DFT results

Compound, System, Theory, Remark, Result
Si-O bond scission in Si(OH)3-OHf(OH)3 (Hf silicate cluster model) by aqueous F⁻, "explicit solvation by 3 further H2O, 1 mol dm⁻³ etchant, associative mechanism as an alternative to the lowest route found", PBE0-D3(BJ)/SMD//B3LYP-D4, "this method missed its lab check; the metal has fewer neighbors than in many solids, so may react far more easily than its film; the metal may hold too few waters; forms with a further bridge, which can be much lower, were left out", Gibbs energy barrier at 25 °C (largest rise from the reactants or any minimum reached first) 62.1 kJ/mol
aqueous oxidation of the Si-Si bond of Si(OH)3-SiH2BH3⁻ (a cluster model of boron-doped silicon) by H2O2, multistep oxidation in 1 M etchant with 3 extra explicit solvent waters, r²SCAN-D4/SMD//B3LYP-D4, this method missed its lab check; a lower path may exist, "Gibbs energy barrier at 25 °C (largest rise from the reactants or any minimum reached first) 76.2 kJ/mol; log10 of the Eyring rate per bond in s⁻¹ (25 °C, 1 mol/L of etchant) -0.6"
aqueous cleavage of the Si-H bond of Si(AsH2)(SiH3)(OH)-H (a cluster model of silicon with arsenic) by water, "alt. to lowest path found, associative mechanism, pure H₂O, 3 additional explicit H₂O", ωB97M-V/SMD//B3LYP-D4, this method missed its lab check, Gibbs energy barrier at 25 °C (largest rise from the reactants or any minimum reached first) 110.4 kJ/mol
aqueous oxidation of the Si-Si bond of SiH-Si across the dimer of a nine-atom cage cut from Si(100) and capped with H (a cluster model of silicon) by H2O2, multistep oxidation in 1 M etchant with 3 extra explicit solvent waters, LC-ωPBE-D3(BJ)/SMD//B3LYP-D4, this method missed its lab check, "Gibbs energy barrier at 25 °C (largest rise from the reactants or any minimum reached first) 138.6 kJ/mol; log10 of the Eyring rate per bond in s⁻¹ (25 °C, 1 mol/L of etchant) -11.5"
aqueous cleavage of the Sc-N bond of Sc(OH)2(H2O)-NHSc(OH)2(H2O) (a cluster model of ScN) by H2O2 (keeping its O-O bond), "extra explicit H2O: 3, etchant: 1 mol/L, path: alternative to lowest found, mechanism: metal binds incoming group first", PBE0-D3(BJ)/SMD//B3LYP-D4, "this method missed its lab check; the metal has fewer neighbors than in many solids, so may react far more easily than its film; the metal may hold too few waters; ωB97M-V's barriers on metals are below measured ones; forms with a further bridge, which can be much lower, were left out", Gibbs energy barrier at 25 °C (largest rise from the reactants or any minimum reached first) 51.9 kJ/mol
ethylenediamine-assisted hydrolysis of the Si–N bond in the silicon nitride cluster model Si(NHSiH3)2(OH)-NHSiH3 in aqueous solution, "explicit solvation by 3 further H2O, 1 mol dm⁻³ etchant, associative mechanism as an alternative to the lowest route found", PBE0-D3(BJ)/SMD//B3LYP-D4, this method missed its lab check; ωB97M-V's Si-N barriers are far below those from measured etch rates, Gibbs energy barrier at 25 °C (largest rise from the reactants or any minimum reached first) 59.8 kJ/mol
the aqueous oxidation of the Si-Si bond of SiH3-SiH3 (a cluster model of silicon) by H2O2 with HF, "3 further explicit waters, etchant at 1 mol/L, its parts already together, one-step oxidation", LC-ωPBE-D3(BJ)/SMD//B3LYP-D4, this method missed its lab check, "Gibbs energy barrier at 25 °C (largest rise from the reactants or any minimum reached first) 151.6 kJ/mol; log10 of the Eyring rate per bond in s⁻¹ (25 °C, 1 mol/L of preassociated etchant) -13.8"
aqueous-phase acidic hydrolysis of the silicon–nitrogen bond by H3O⁺ in silicon nitride modeled as the Si(NH2)F2-NH2 cluster, "explicit solvation by 3 further H2O, 1 mol dm⁻³ etchant, associative mechanism as an alternative to the lowest route found", DLPNO-CCSD(T)/CBS//B3LYP-D4 plus ωB97M-V/SMD solvation, "this method missed its lab check; rough, as a constrained structure stands in for a saddle; ωB97M-V's Si-N barriers are far below those from measured etch rates", Gibbs energy barrier at 25 °C (largest rise from the reactants or any minimum reached first) 67.6 kJ/mol